First-principles data

| Crystal | Space group | Case | Theory | Remark | Surface energy [J/m²] |
|---|---|---|---|---|---|
| ZnHf2(110) | I4/mmm, no. 139 | - | r2SCAN+rVV10 | - | 2.24 |
| MgSb2(100) | I4122, no. 98 | - | DFT (r2SCAN) | - | 0.49 |
| CdSb2(11-22) | P-3m1, no. 164 | - | r2SCAN+D4 | - | 0.27 |
| NiCuAl | P4mm | (103) surface, no spin | DFT (r2SCAN) | - | 1.75 |
| ordered HgSe0.5S0.5(001) | P-4m2, no. 115 | - | DFT (r2SCAN) | - | 0.16 |
| CuRh3(10-11) | R-3m, no. 166 | - | DFT (r2SCAN) | - | 2.33 |
| Ni2Fe3(0001) | R-3m, no. 166 | - | DFT (r2SCAN) | - | 2.38 |
| Mg2CdZnO4 | Pmn21 | (100) surface | DFT (r2SCAN) | - | 1.28 |
| V2GdO4(103) | I41/amd, no. 141 | - | DFT (r2SCAN) | - | 1.54 |
| TiRhSi | Pnma | (012) surface | DFT (r2SCAN) | - | 2.32 |
| GaLa2P(010) | Cmcm, no. 63 | - | DFT (r2SCAN) | - | 0.60 |
| Hf4PdC3 | R-3m | (0001) surface | DFT (r2SCAN) | - | 1.68 |
| Sc7P3(30-31) | P63mc, no. 186 | - | DFT (r2SCAN) | - | 1.38 |
| Mg2(BO3)F | Pnma | (210) surface | DFT (PBEsol) | - | 0.73 |
| ZnHg2Te3(132) | Imm2, no. 44 | - | r2SCAN+rVV10 | - | 0.31 |
| PbKPS4(310) | Pnma, no. 62 | - | r2SCAN+rVV10 | - | 0.29 |
| PbNi6La12(111) | Im-3, no. 204 | spin polarization neglected | DFT (r2SCAN) | - | 0.82 |
| BiHg3Cs(105) | I4mm, no. 107 | - | r2SCAN+rVV10 | - | 0.40 |
| CdBeSi2As4(102) | I-4, no. 82 | - | DFT (r2SCAN) | - | 0.76 |
| YGa2 | P6/mmm | (10-12) surface | DFT (r2SCAN) | - | 1.39 |
| Al3Zr3N(311) | Fd-3m, no. 227 | - | DFT (r2SCAN) | - | 1.86 |
| ZnNi2Sc2(121) | P4/m, no. 83 | spin polarization neglected | DFT (r2SCAN) | perhaps lowered by a distortion | 1.46 |
| SrAlBO3F2(10-10) | P-62c, no. 190 | - | DFT (r2SCAN) | - | 0.87 |
| Hf2Y2O5S2(001) | I4/mmm, no. 139 | - | DFT (r2SCAN) | - | 0.51 |